Calculated properties

At the PBEsol+D3(BJ)-ATM level, Chevrel-phase UMo6S8 (under biaxial strain of +1% in the (10-10) plane) shows a magnetic moment of 0.13 μB/atom.

At the TASK level, SrIr2O6 (P-31m) shows a magnetic moment of 0.23 μB/atom.

According to rMS-RPBEl, HoCoC (P4_2/mmc) has a magnetic moment of 1.54 μB/atom.

At the PBEsol level, MnAuCu (I4mm) shows a magnetic moment of 1.28 μB/atom.

At the r2SCAN level, HfCr2TiN2 (Pm) (+0.75% shear strain between [100] and [010]) shows a magnetic moment of 0.35 μB/atom.

According to PBEsol, Sr3Fe2CuO8 (Pmmm) has a magnetic moment of 0.52 μB/atom.

According to PBEsol+SOC, Ba2CoOsO6 (I4/mmm) (remark: not the ground state) has a magnetic moment of 0.37 μB/atom.

At the HSE06 level, Rh5PtNi4 (P3m1) (-1.2% axial strain in the [0001] direction) (remark: doubtful: the cells may be in different spin or electronic states, so their differences needn't come from the stated change) shows a magnetic moment of 0.84 μB/atom.

According to r2SCAN, NbCo2 (P6_3/mmc) ((0001)-plane biaxial strain: +1.6%, cell clamped out of plane) has a magnetic moment of 1.14 μB/atom.

At the MS-B86bl level, NbV2CrN4 (Cmmm) shows a magnetic moment of 0.64 μB/atom.

At the PBEsol level, ScNbMnFe (P-43m) shows a magnetic moment of 0.08 μB/atom.

According to TASK, Li2InNiF8 (Cmmm) (under 9 GPa) has a magnetic moment of 0.25 μB/atom.

According to r2SCAN, TiHf2NbO8 (C222) has a magnetic moment of 0.08 μB/atom.

At the r2SCAN level, Fe5Ni6Al (Immm) (-0.75% axial strain in the [001] direction) shows a magnetic moment of 1.43 μB/atom.

According to optPBE-vdW, Ta6VFe (Cmmm) has a magnetic moment of 0.01 μB/atom.

At the HSE06 level, Co2Pt2Ni3 (C2/m) (+1.6% uniaxial strain along [010]) (remark: doubtful: it relaxed to a cell whose proportions differ from the given one's by over 8%) shows a magnetic moment of 1.08 μB/atom.